First-principles data

rev-vdW-DF2 gives SnGeSTe (R3m) a compression modulus of 38 GPa.
PET-OMAD-S (machine-learned potential) predicts that Ti2TaZrSi4 (Cmmm) has a compression modulus of 138 GPa.
MACE-MPA-0 (machine-learned potential) gives Nb3ZrO8 (Cmmm) a compression modulus of 216 GPa.
MACE-MPA-0 (machine-learned potential) predicts that BaSrZr2O6 (Fm-3m) (on the lattice of BaSrTi2O6) has a compression modulus of 308 GPa.
PBE predicts that Zn2HgSTe2 (P3m1) has a compression modulus of 43 GPa.
RPBE gives Al2Co (I4/mmm) a compression modulus of 143 GPa.
PET-OMat-S (machine-learned potential) gives Al3NP2 (P3m1) a compression modulus of 95 GPa.
PBEsol predicts that perovskite-type RbNbO3 (Amm2) has a compression modulus of 107 GPa.
MACE-MPA-0 (machine-learned potential) gives NiAl2 (Fm-3m) (on the lattice of Al2Cu) a compression modulus of 77 GPa.
PET-OMat-S+D3(BJ) (machine-learned potential) gives AlBNAs (P-6m2) a compression modulus of 74 GPa.
EAM (force field) gives Al2CoTi (P4/mmm) a compression modulus of 110 GPa.
MACE-MPA-0 (machine-learned potential) gives Ni2GeSi (P2_1/m) a compression modulus of 150 GPa.
MACE-MPA-0 (machine-learned potential) predicts that Mg2CdZn3Te6 (P3m1) has a compression modulus of 40 GPa.
CHGNet 0.3.0 (machine-learned potential) gives wurtzite GaN a compression modulus of 232 GPa. In the lab, it shows a bulk modulus of 180 GPa.
PET-OMAD-S (machine-learned potential) gives Sn3Si5 (R3m) a compression modulus of 63 GPa.
rev-vdW-DF2 gives LiInO (P4/mmm) a compression modulus of 70 GPa.